Simulation summary

We ran DD-RSH-CAM on an iron atom occupying a lead lattice site in rock salt lead selenide in Fm-3m, no. 225 (remark: this method missed its lab check) and found that its only stable charge state is 0.00 e.